We ran one-shot HSE06 on r2SCAN+rVV10 orbitals and geometries on a Pca2_1 Hf₀.₅Zr₀.₅O₂ (001) slab in vacuum (6 cation layers) (polar axis c, Hf and Zr in alternate planes, 1×2 cell, with 2 × (OH⁻ added on the positive face and H⁺ added on the negative face), doped with 1 Ta for Hf and 1 N for O per 53 Å² cell, dopants in the outermost cation layer at the polarization's positive face) (remark: not checked against measurements; includes a lasting rearrangement of the host) and found that its solution energy, taking up monoclinic TaON and giving off monoclinic HfO₂ is -0.878 eV per Ta.